1. a single Al adatom on Al(111) with Ga in a quarter of its top layer: transition-state theory on RPBE with r2SCAN+rVV10's prefactor (remark: not checked against measurements; the added element's arrangement is assumed) surface-diffusion hop rate per path, lowest-barrier direction, 25 °C 3.4e+10 s⁻¹, surface-diffusion hop rate per path, lowest-barrier direction, 100 °C 8.4e+10 s⁻¹
2. isolated W adatom on Cu(111) with 25% Si in the top layer: transition-state theory on RPBE with r2SCAN+rVV10's prefactor (remark: not checked against measurements; functionals disagree on its spin; the added element's arrangement is assumed) surface-diffusion hop rate per path, lowest-barrier direction, 25 °C 4.4e-06 s⁻¹, surface-diffusion hop rate per path, lowest-barrier direction, 100 °C 0.019 s⁻¹, surface-diffusion hop rate per path, lowest-barrier direction, 250 °C 280 s⁻¹, surface-diffusion hop rate per path, lowest-barrier direction, 400 °C 56000 s⁻¹